Calculated properties

perovskite (CaTiO3)_8 containing 6 Ca-site La and 6 Ti-site Al, one quasi-random cell, stress-free, space group Amm2, pseudocubic axes a ≤ b ≤ c; PBEsol (remark: not checked against measurements; includes local shifts around the defects); mean polar displacement of Ti along a: 0.000 Å; mean polar displacement of Ti along b: 0.056 Å; mean polar displacement of Ti along c: 0.056 Å; ionic polarization from formal charges: 0.4 μC/cm²